{"compound": "CaMg7Si8O24", "space_group": "P1", "method": "r2SCAN", "total magnetic moment per atom [μB per atom]": 0.00}